[r2SCAN meta-GGA] BiPS2I2 in Pm (remark: doubtful: it includes the strain energy of another functional's geometry): formation energy per atom = -0.31 eV per atom
[PET-OMat-S+D3(BJ) (machine-learned potential)] RbAgZnS2 in C2/c (remark: without LO-TO splitting): top zone-centre optical mode = 332 cm⁻¹